Simulation summary

Formula  Symmetry  Case  Theory  Remark  γ_surf [J m⁻²]  measured
PdPb2  I4/mcm  (100) surface, 10.3 Å film  PBEsol  -  0.66  -
NiPdCo(100) slab  No. 12  thickness t = 10.6 Å  HSE06  doubtful: it includes the strain energy of another functional's geometry  1.35  -
MoW2TaN4(11-20) slab  No. 187  thickness t = 7.1 Å  HSE06  doubtful: it includes the strain energy of another functional's geometry  2.80  -
InTi3(110) slab  No. 225  thickness t = 6.9 Å  PBEsol  doubtful: the cell's symmetry or starting geometry may have kept it from a lower structure  1.77  -
K5H4F(100) slab  No. 71  thickness t = 5.9 Å  PBEsol  -  0.36  -
ZrCaP(100) slab  No. 129  thickness t = 18.5 Å  PBEsol  -  1.31  -
In2AuNiPd(11-20) slab  No. 156  thickness t = 6.5 Å  r2SCAN  -  1.04  -
Al2In2BAs5(11-20) slab  No. 160  thickness t = 4.0 Å  HSE06  doubtful: it includes the strain energy of another functional's geometry  0.35  -
TaWMo4  Cmmm  (100) surface, 4.5 Å film  EAM (force field)  -  2.25  -
CuLaMg(10-10) slab  No. 189  thickness t = 19.8 Å  LDA  doubtful: it includes the strain energy of another functional's geometry  1.15  -
AlRh4(110) slab  No. 87  thickness t = 8.4 Å  HSE06  doubtful: it includes the strain energy of another functional's geometry  2.53  -
Ta(001) slab  No. 229  thickness t = 8.2 Å  WC  doubtful: it includes the strain energy of another functional's geometry  2.71  Ta (bcc, Im-3m): mean surface energy = 2.9 J/m² (value for 0 K)
AuNa2Rb3Sb2(11-20) slab  No. 166  thickness t = 11.5 Å  MS-PBEl  doubtful: it includes the strain energy of another functional's geometry  0.27  -
ZrTi6Ge4  R-3m  (0001) surface, 21.1 Å film  HSE06  doubtful: it includes the strain energy of another functional's geometry  1.93  -
Ga3Co2Mn(110) slab  No. 123  thickness t = 5.9 Å  HSEsol  doubtful: it includes the strain energy of another functional's geometry  1.21  -
Cs4RuO4  I4/m  (100) surface, 17.0 Å film  WC  not the ground state; doubtful: it includes the strain energy of another functional's geometry  0.37  -